Calculations on the neutral Ar interstitial in Ti8PdSi2Sb4 (C2, no. 5) (supercell size: 30 atoms) with DFT (PBEsol) (remark: doubtful: it relaxed to a cell whose proportions differ from the given one's by over 8%) yield an electronic DOS in a window of about ±0.4 eV centered on the Fermi energy of 0.818 states/eV per atom.

With HISS, we obtain for Sb substituting for Ta (site 2 of 2) in Ta2W3S8Se2 (P1) (1 in 4) (remark: doubtful: the average over energy may be far from the value at the Fermi level itself, and can even change the other way) an electronic DOS in a window of about ±0.4 eV centered on the Fermi energy of 0.172 states/eV per atom.

Calculations on A15 Nb3Pt (Pm-3n) with SOGGA yield an electronic DOS in a window of about ±0.4 eV centered on the Fermi energy of 1.105 states/eV per atom.

With DFT (r2SCAN), we obtain for S on the Te site (site 2 of 3) in a sheet of Ta2Te3 (substitution level 1/18) an electronic DOS in a window of about ±0.4 eV centered on the Fermi energy of 0.444 states/eV per atom.

With HSE12s, we obtain for Fe on the Pt site in PtAuAgZn (P4mm, no. 99) (substitution level 1/8) an electronic DOS in a window of about ±0.4 eV centered on the Fermi energy of 0.239 states/eV per atom, a spin polarization around the Fermi energy of -4.04 %, a total spin moment m_s of the cell of 3.727 μB and a largest atomic spin magnetic moment of 3.700 μB.

Calculations on Cu2ZnSnO4 (Pmm2) with TASK yield an electronic DOS in a window of about ±0.4 eV centered on the Fermi energy of 0.134 states/eV per atom, a spin polarization around the Fermi energy of -2.28 % and a largest atomic spin magnetic moment of 0.592 μB.

Calculations on Ba2Mg2Ga (C2/c, no. 15) with hybrid DFT (HSE06) yield an electronic DOS in a window of about ±0.4 eV centered on the Fermi energy of 0.540 states/eV per atom.

Calculations on Ni on the Al site (site 3 of 3) in Ag4Al3 (I4mm, no. 107) (substitution level 1/15) with HSEsol (remark: doubtful) yield an electronic DOS in a window of about ±0.4 eV centered on the Fermi energy of 0.251 states/eV per atom.

Calculations on HfTi5C3N3 (P4mm, no. 99) with WC yield an electronic DOS in a window of about ±0.4 eV centered on the Fermi energy of 0.325 states/eV per atom.

Calculations on Ag on the Pd site (site 4 of 7) in Pt5Pd7 (Cm, no. 8) (substitution level 1/21) with DFT (r2SCAN) yield an electronic DOS in a window of about ±0.4 eV centered on the Fermi energy of 1.515 states/eV per atom.

With DFT-LDA, we obtain for neutral Al on the Hf site in HfCu2Al (P63/mmc, no. 194) (supercell size: 32 atoms) an electronic DOS in a window of about ±0.4 eV centered on the Fermi energy of 0.393 states/eV per atom.

Calculations on Sn on the Si site (6-fold site) in ZrNi6Si4 (P-6m2, no. 187) (substitution level 1/12) with HISS yield an electronic DOS in a window of about ±0.4 eV centered on the Fermi energy of 0.339 states/eV per atom.

With DFT (r2SCAN), we obtain for P on the O site (next to 2 Ru) in Ba2TiRuO6 (P4/mmm, no. 123) (substitution level 1/18) an electronic DOS in a window of about ±0.4 eV centered on the Fermi energy of 0.265 states/eV per atom.

Calculations on Hf on the Y site in Y2RuFe3 (P63/mmc, no. 194) (substitution level 1/12) with DFT (r2SCAN) yield an electronic DOS in a window of about ±0.4 eV centered on the Fermi energy of 0.745 states/eV per atom, a spin polarization around the Fermi energy of -39.22 %, a total spin moment m_s of the cell of 38.34 μB and a largest atomic spin magnetic moment of 2.545 μB.

Calculations on Au3In4Sb2 (P3m1, no. 156) with DFT (PBEsol) (remark: doubtful) yield an electronic DOS in a window of about ±0.4 eV centered on the Fermi energy of 0.351 states/eV per atom.

With TASK, we obtain for a neutral Al-on-Zr antisite in Zr3IrRhNiAl3 (P3) (27-atom cell) an electronic DOS in a window of about ±0.4 eV centered on the Fermi energy of 0.466 states/eV per atom.

Calculations on Ag substituting for Pt in Sr5Pt2Sn (Fmmm) (1 in 8) with hybrid DFT (HSE06) yield an electronic DOS in a window of about ±0.4 eV centered on the Fermi energy of 0.507 states/eV per atom.

With PBEsol+SOC, we obtain for VFeNiZn3 (I4/mmm, no. 139) (remark: doubtful) an electronic DOS in a window of about ±0.4 eV centered on the Fermi energy of 0.814 states/eV per atom, a largest atomic spin magnetic moment of 2.365 μB and a maximum absolute m_orb over all atomic sites of 0.068 μB.

Calculations on neutral Ge on the Mn site in CaCoMnGe2 (I-4m2, no. 119) (supercell size: 25 atoms) with optPBE-vdW yield an electronic DOS in a window of about ±0.4 eV centered on the Fermi energy of 0.707 states/eV per atom, a spin polarization around the Fermi energy of -9.09 %, a total spin moment m_s of the cell of 10.21 μB and a largest atomic spin magnetic moment of 2.673 μB.

Calculations on Ni on the Pt site in YPt2Pd (P4/mmm, no. 123) (substitution level 1/16) with DFT (r2SCAN) yield an electronic DOS in a window of about ±0.4 eV centered on the Fermi energy of 0.679 states/eV per atom.

Calculations on ZrNbSn2Te7Se (Pm) with BEEF-vdW yield an electronic DOS in a window of about ±0.4 eV centered on the Fermi energy of 0.444 states/eV per atom.

With DFT (PBEsol), we obtain for La on the Ba site in BaSrGe2 (Pmc21, no. 26) (substitution level 1/8) an electronic DOS in a window of about ±0.4 eV centered on the Fermi energy of 0.488 states/eV per atom.

With MVS, we obtain for Ge on the Cu site in Cu2Al3 (P-3m1, no. 164) (substitution level 1/12) an electronic DOS in a window of about ±0.4 eV centered on the Fermi energy of 0.217 states/eV per atom.

With DFT (PBEsol), we obtain for neutral W on the vanadium site in VW4CN4 (P3m1, no. 156) (supercell size: 40 atoms) an electronic DOS in a window of about ±0.4 eV centered on the Fermi energy of 0.412 states/eV per atom.

Calculations on Au on the Fe site in L12 FePd3 (substitution level 1/8) with MS-B86bl yield an electronic DOS in a window of about ±0.4 eV centered on the Fermi energy of 0.787 states/eV per atom, a spin polarization around the Fermi energy of -34.73 %, a total spin moment m_s of the cell of 31.05 μB and a largest atomic spin magnetic moment of 3.428 μB.

With r2SCAN+SOC, we obtain for Ti3InS6 (P-3m1) an electronic DOS in a window of about ±0.4 eV centered on the Fermi energy of 0.371 states/eV per atom.

Calculations on Ti5Ge2Si (Fmmm) with TM yield an electronic DOS in a window of about ±0.4 eV centered on the Fermi energy of 1.059 states/eV per atom.

With hybrid DFT (HSE06), we obtain for Si on the C site (next to 6 Hf) in Hf2Ta4C5 (C2/m, no. 12) (substitution level 1/15) an electronic DOS in a window of about ±0.4 eV centered on the Fermi energy of 0.248 states/eV per atom.

With hybrid DFT (HSE06), we obtain for Mg on the Bi site in Sc4ZrNi2Bi (Fmmm, no. 69) (substitution level 1/4) an electronic DOS in a window of about ±0.4 eV centered on the Fermi energy of 0.634 states/eV per atom.

Calculations on Sc5Ge3 (Fmmm, no. 69) with DFT (PBEsol) yield an electronic DOS in a window of about ±0.4 eV centered on the Fermi energy of 1.078 states/eV per atom.

Calculations on a neutral missing Mn atom in MnFe2Al (F-43m, no. 216) (supercell size: 32 atoms) with mTASK yield an electronic DOS in a window of about ±0.4 eV centered on the Fermi energy of 0.691 states/eV per atom, a spin polarization around the Fermi energy of -6.12 %, a total spin moment m_s of the cell of 20.25 μB and a largest atomic spin magnetic moment of 3.734 μB.

Calculations on Co on the vanadium site in C15 TaV2 (Fd-3m, no. 227) (substitution level 1/16) with DFT (PBEsol) yield an electronic DOS in a window of about ±0.4 eV centered on the Fermi energy of 0.960 states/eV per atom.